{"compound": "YWB4", "space_group": "Pbam", "system": "(010) surface, 11.6 Å film", "method": "PBEsol", "specific surface energy [J/m²]": 2.8}
{"compound": "CaPtGa", "space_group": "P-6m2", "system": "(11-20) surface, 4.3 Å film", "method": "HISS", "remark": "doubtful: it includes the strain energy of another functional's geometry", "specific surface energy [J/m²]": 0.9}
{"compound": "HfZrSe3Te", "space_group": "P-3m1", "system": "neutral Se vacancy (site 1 of 3), 36-atom cell", "method": "rVV10", "density of states within about 0.4 eV of the Fermi energy [states/eV per atom]": 0.391}
{"compound": "rutile SnO2", "space_group": "P42/mnm", "system": "Zr substituting for Sn, 25% Zr", "method": "HSE06", "theoretical maximum gap around the Fermi energy [eV]": 3.643, "theoretical HOMO-LUMO energy gap ΔEHL [eV]": 3.643, "measured": "undoped SnO2 (rutile, P42/mnm): band gap = 3.5 eV"}
{"compound": "BFeTa", "space_group": "P31m", "system": "C dopant on a B site (C_B) (6-fold site), 1 out of 9", "method": "PBEsol", "remark": "doubtful", "net magnetic moment of the simulation cell (spin only) [Bohr magnetons]": 0.013}
{"compound": "HCdOF", "space_group": "Pmn21", "system": "(010) surface, 11.0 Å film", "method": "HSE12s", "remark": "doubtful: it includes the strain energy of another functional's geometry", "specific surface energy [J/m²]": 0.4}
{"compound": "V2S", "space_group": "P4/nmm", "system": "sheet, 2 layers", "method": "r2SCAN+D3(BJ)", "cleaving energy [J/m²]": 0.9}
{"compound": "NaClF2", "space_group": "R-3m", "system": "(10-10) surface, 5.4 Å film", "method": "HSE06", "remark": "doubtful: it includes the strain energy of another functional's geometry", "specific surface energy [J/m²]": 0.3}
{"compound": "Cd2Cs2SnTe4", "space_group": "C2/m", "system": "(010) surface plane, 4.6 Å thick layer", "method": "r2SCAN", "ionization potential [eV]": 4.3}
{"compound": "NiPd2Sc", "space_group": "P4/mmm", "method": "MS0", "density of states within about 0.4 eV of the Fermi energy [states/eV per atom]": 0.522, "degree of spin polarisation around EF [%]": -60.08, "maximum site-projected spin moment [Bohr magnetons]": 0.601}
{"compound": "Ge13Sn", "space_group": "P1", "system": "As dopant on a Ge site (As_Ge) (site 12 of 13), 1 out of 26", "method": "r2SCAN", "substitutional energy [eV]": 0.6}
{"compound": "CsCl-type RuTi", "system": "Fe dopant on a Ru site (Fe_Ru), 1 out of 16", "method": "AM05", "density of states within about 0.4 eV of the Fermi energy [states/eV per atom]": 0.304}
{"compound": "AlIr2Mg3Y3", "space_group": "P31m", "system": "Pd dopant on an Ir site (Pd_Ir), 1 out of 6", "method": "HISS", "density of states within about 0.4 eV of the Fermi energy [states/eV per atom]": 0.495}
{"compound": "C3Hf8N3S2", "space_group": "P-3m1", "system": "neutral N vacancy (V_N) (site 1 of 2), vs. pure elements, 48 atoms/cell", "method": "PBEsol", "formation enthalpy [eV]": 3.3}
{"compound": "AlAsGa4Sb4", "space_group": "Cm", "system": "(010) surface plane, 8.5 Å thick layer", "method": "HSE06", "theoretical direct gap Eg,dir [eV]": 1.508}
{"compound": "Ru6Pt", "space_group": "C2/m", "system": "(100) surface, 13.3 Å film", "method": "vdW-DF", "remark": "doubtful: it includes the strain energy of another functional's geometry", "specific surface energy [J/m²]": 2.5}
{"compound": "InMnVF6", "space_group": "P312", "method": "PBEsol", "formation enthalpy [eV atom⁻¹]": -2.3}
{"compound": "Rb3NbSe2Te2", "space_group": "Fmm2", "method": "LDA", "formation enthalpy [eV atom⁻¹]": -0.9}
{"compound": "In2PPt8", "space_group": "Cmmm", "method": "mBEEF", "density of states within about 0.4 eV of the Fermi energy [states/eV per atom]": 0.439}
{"compound": "CaZrMn4Si4", "space_group": "P4/mmm", "system": "Hf substituting for Zr, 1 in 4", "method": "r2SCAN", "density of states within about 0.4 eV of the Fermi energy [states/eV per atom]": 0.463, "degree of spin polarisation around EF [%]": -30.16, "net magnetic moment of the simulation cell (spin only) [Bohr magnetons]": 36.41, "maximum site-projected spin moment [Bohr magnetons]": 2.481}
{"compound": "CGe5Si2", "space_group": "Cmm2", "system": "neutral Ge-on-C antisite defect (Ge_C), supercell size: 32 atoms", "method": "LDA", "density of states within about 0.4 eV of the Fermi energy [states/eV per atom]": 0.066}
{"compound": "Ni3Ta", "space_group": "R-3m", "system": "(0001) surface plane, 6.4 Å thick layer", "method": "optB88-vdW", "remark": "doubtful: it includes the strain energy of another functional's geometry", "specific surface energy [J/m²]": 2.6}
{"compound": "Li2PtAl", "space_group": "F-43m", "system": "(110) surface, 12.7 Å film", "method": "HSE06", "density of states within about 0.2 eV of the Fermi energy [states/eV per atom]": 0.327}
{"compound": "As2Mn3O2Sr2", "space_group": "I4/mmm", "system": "(100) surface plane, 5.8 Å thick layer", "method": "PBEsol", "specific surface energy [J/m²]": 1.2}
{"compound": "HfMgSc14", "space_group": "P4/mmm", "system": "neutral Sc vacancy (V_Sc) (site 1 of 5), supercell size: 32 atoms", "method": "r2SCAN", "average outward movement of the atoms coordinating the defect site [angstrom]": 0.011, "maximum host-atom displacement [angstrom]": 0.082}
{"compound": "AlBaInPo4", "space_group": "I222", "method": "r2SCAN", "incompressibility [GPa]": 22}
{"compound": "ErMn2Ge2", "space_group": "I4/mmm", "system": "(100) surface, 3.9 Å film", "method": "PBEsol", "specific surface energy [J/m²]": 1.8}
{"compound": "InLa3Sn3", "space_group": "P-1", "system": "neutral In vacancy (V_In), vs. pure elements, 28 atoms/cell", "method": "PET-OMat-S (machine-learned potential)", "formation enthalpy [eV]": 0.9}
{"compound": "NbO-type MoN", "system": "neutral N vacancy (V_N), supercell size: 24 atoms, chemical potential limit: Mo-rich", "method": "r2SCAN-L", "remark": "doubtful: it includes the strain energy of another functional's geometry", "formation enthalpy [eV]": 1.7}
{"compound": "Bi2Ca6Pd", "system": "(10-10) slab, thickness: approx. 7 Å, indexing: ordered cell, substitution: Y for outermost Ca", "method": "PBEsol", "electron work function [eV]": 3.2}
{"compound": "ordered In0.8Al0.2N", "space_group": "Cm", "system": "(010) surface plane, 3.4 Å thick layer", "method": "HSE06", "remark": "doubtful: the cells may differ in a second way, such as a distortion that only some of them made, so their differences needn't come from the stated change", "theoretical energy gap [eV]": 2.0}
{"compound": "NiO2", "space_group": "P63mc", "system": "2D sheet, 1-layer", "method": "LDA", "theoretical energy gap [eV]": 1.3}